Computed values

single oxygen vacancy with 2 extra F near the amorphous SiO2/amorphous InGaZnO4 heterointerface (model 2), 1.3 Å from interface 2 on the amorphous InGaZnO4 side by HISS (remark: one site in one model; shallow levels aren't counted) -> stable charge across the gap of amorphous InGaZnO4 0.00 e